Calculated properties

Crystal & Symmetry & Functional & Average QTAIM atomic volume of Nb [Å3] & Average QTAIM atomic volume of V [Å3] & Average QTAIM atomic volume of C [Å3] & Average QTAIM atomic volume of As [Å3] \\
\hline
trigonal NbVCAs & P$\bar{3}$m1 & DFT (r2SCAN) & 12.3 & 8.9 & 11.7 & 19.6 \\